| Compound | Case | Theory | Remark | Change in apparent activation energy relative to the clean surface, both measured from the gas phase [eV] |
|---|---|---|---|---|
| H abstraction step Rh(N,N′-dimethylacetamidinate)(CO)2* → Rh(CH3NC(CH3)NCH2)(CO)2* + H* on rhodium(111) at an Si precoverage of 10.2 nm⁻² | 1.57 nm² cell, Me-amd: N,N'-dimethylacetamidinate | optB88-vdW//rev-vdW-DF2 | the same calculation in rev-vdW-DF2 missed its lab check on clean surfaces' barriers; it binds differently on the clean surface | 0.73 |
| CH3CH2I* → CH2CH2I* + H* on Mo(110) precovered with 10.7 O/nm² | surface cell area 1.12 nm² | rev-vdW-DF2 | this method missed its lab check on clean surfaces' barriers; the layer has a lower arrangement that the search missed; the barrier may be too high, as the path starts above the reactants' lowest state; the layer rearranges into a higher form than its reference, and a lower one may exist; the clean surface's value is doubtful; further bonds break past the saddle | 1.30 |
| reaction HCOOH* → COOH* + H* on Ru(0001) precovered with 1.3 DMPD per nm² | 1.59 nm² cell, dmpd: 2,4-dimethylpentadienyl | RPBE//rev-vdW-DF2 | the saddle has no imaginary mode on a rigid slab; the clean surface's cell may differ in width | 0.08 |
| HCOOH* dissociation to COOH* and H* on the Ir(211) surface at a Cp precoverage of 1.6 nm⁻² | surface cell area 1.82 nm² | r²SCAN+rVV10//rev-vdW-DF2 | the same calculation in rev-vdW-DF2 missed its lab check on clean surfaces' barriers; the clean surface's cell may differ in width; the clean surface's value is doubtful | 0.11 |